| crystal | space group | case | method | remark | result |
|---|---|---|---|---|---|
| amorphous InGaZnO4 quenched at 3 K/ps | - | O atom (bonded to 2 In and 1 Zn at 1.95 to 2.10 Å), melt-quench model no. 8, without defects | LAK on r2SCAN geometries | such values missed their lab check; a learned potential made the glass; the sign means little, as η is near 1 | quadrupole coupling C_Q of ¹⁷O -2.72 MHz |
| monoclinic Ga2O3 | - | native O interstitial (O_i), charge -2, Cs symmetry, atom: the defect's O, with 4 Ga and 3 O as neighbours | r2SCAN meta-GGA | - | on-site force constant (stiffest axis, with all other atoms held) 15.9 eV/Å²; on-site force constant (middle axis, with all other atoms held) 12.7 eV/Å²; on-site force constant (softest axis, with all other atoms held) 9.47 eV/Å² |
| antipolar orthorhombic ZrO2 (Pbca) with 6.25 cat.% Al, 6.25 cat.% Gd and charge-compensating oxygen vacancies (3.12% of O sites) | - | stress-free, Zr28Al2Gd2O62 SQS supercell, one configuration | HSE06 on r2SCAN+rVV10 geometries | not checked against measurements; a more distorted form of the stress-free polar phase is lower; 4f levels left out | highest filled level relative to the polar Pca21 phase's (aligned at the anions) -0.08 eV; lowest empty level relative to the polar Pca21 phase's (aligned at the anions) 0.36 eV |
| vacancy of Se in free-standing monolayer MoSSe (Janus 2H) | - | - | r2SCAN+rVV10 | not checked against measurements | formation energy when neutral (from solid Se) 2.56 eV |
| clean amorphous HfO2 surface | - | etch step ClF3(g) → ClF (near the surface, with no covalent bond to it) + F (on 1 Hf) + F (on 1 O) (ClF3 breaking its Cl-F bond), cell area 1.19 nm² | ωB97M-V//r2SCAN+rVV10 | not checked against measurements; one patch of a glass that a learned potential made | reaction energy (from the separated reactants to the product) -2.70 eV |
| tetragonal (P42/nmc) Hf0.5Zr0.5O2 with Lu on 12.5% of the cation sites and Nb on 12.5% of the cation sites | - | stress-free, one quasi-random Hf12Zr12Lu4Nb4O64 cell | HSE06 on r2SCAN+rVV10 geometries | the same calculation in r2SCAN+rVV10 missed its lab check | energy relative to the polar Pca21 phase 3.1 meV per formula unit |
| bimolecular gas-phase exchange RhF6 + Al(CH3)3 → Rh(CH3)F5 + Al(CH3)2F | - | - | ωB97M-V//ωB97X-D3(BJ) | not checked against measurements; one step's saddle wasn't found in DFT | transition-state enthalpy at 298 K (relative to the separated reactants, quartet path, step 2 of 2) -351.0 kJ/mol |
| diffusion of the Si vacancy along the coincidence interface of tetragonal MoSi2(110) with bcc Ta(110) | - | near-coincidence match 3:7, rotated through 24.7°, Ta layer strained in plane by 1.4% and -3.1% | DFT (PBEsol) | the same calculation in r2SCAN missed its lab check; an idealized interface | segregation energy from the same defect in bulk MoSi2 (negative if bound) -0.56 eV |
| CsCl-type NiAl(110) / Cl (3.4 atoms/nm²) / CsCl-type NiAl(110) stack | - | stacking from bottom to top, close-packed rows parallel | r2SCAN meta-GGA | this method missed its lab check; an idealized interface; a lower structure may exist | work of separation (at the weakest cut) 1.90 J/m² |
| aqueous-phase Si–H bond scission by H2O with H3PO4 assistance in the Si model cluster SiH(SiH3)2-H | - | with 3 extra water molecules treated explicitly, 1 mol L⁻¹ etchant, direct pathway involving no adduct | PBE0-D3(BJ)/SMD//B3LYP-D4 | this method missed its lab check | Gibbs energy of the reactant complex relative to the separated reactants (25 °C) 25.8 kJ/mol; Gibbs energy of the transition state relative to the separated reactants (Si-O forms, Si-H breaks and 4 H transfers, 25 °C) 122.1 kJ/mol; Gibbs energy of the product complex relative to the separated reactants (25 °C) -8.2 kJ/mol |
| amorphous TiO2 with 4.1 OH per nm² | - | reaction Mo(MeCp)(CO)2(NO) → Mo(CO)2(NO)* + MeCp* (Mo(MeCp)(CO)2(NO) = dicarbonyl(methylcyclopentadienyl)(nitrosyl)molybdenum), 1.46 nm² cell | r2SCAN+rVV10 | not checked against measurements; one patch of a glass that a learned potential made | reaction energy (from the separated reactants to the adsorbed products, with the surface annealed) -0.32 eV |
| ZnO (P63mc) with Ge on 6.25% of the Zn sites (2.6×10²¹ cm⁻³) | - | periodic array of neutral dopants, at the undoped r2SCAN lattice, no spin-orbit coupling | TASK on r2SCAN geometries | not checked against measurements | mean energy of the Ge p level in the conduction band (above the valence band edge) 5.39 eV; bottom of the Ge p level in the conduction band (above the valence band edge) 5.17 eV; top of the Ge p level in the conduction band (above the valence band edge) 5.54 eV; filling of the Ge p level in the conduction band 0.0 %; share on Ge of the Ge p level in the conduction band 34 % |
| antipolar orthorhombic ZrO2 (Pbca) with 6.25 cat.% La, 3.12 cat.% Ge and charge-compensating oxygen vacancies (1.56% of O sites) | - | stress-free, Zr29La2GeO63 SQS supercell, one configuration | r2SCAN+rVV10 | not checked against measurements | energy relative to the polar Pca21 phase -9.9 meV per formula unit |
| scission of surface-bound CCCC into surface-bound CCC and a carbon adatom on Rh(211) | - | - | optB88-vdW//rev-vdW-DF2 | the same calculation in rev-vdW-DF2 missed its lab check | activation barrier from the adsorbed reactant 1.16 eV |
| cubic ZrN | Fm-3m | Co diffusion via vacancies, on the N sublattice, in a pair with one N vacancy | r2SCAN meta-GGA | - | Bader charge of Co (at the transition state) -1.46 e; magnetic moment of Co (at the transition state) 0.0 μB; relaxation volume (at the transition state) 15.8 Å³; shortest Co-N distance (at the transition state) 1.92 Å; shortest Co-Zr distance (at the transition state) 2.34 Å |
| gaseous InH2(NMe2)⁺ | - | doublet, cation of: (dimethylamido)dihydridoindium | ωB97X-D3(BJ) | - | In-H distance (center to ligand) 1.676 Å; In-N distance 2.243 Å; H-In-H angle 154 degrees; H-In-N angle 103 degrees |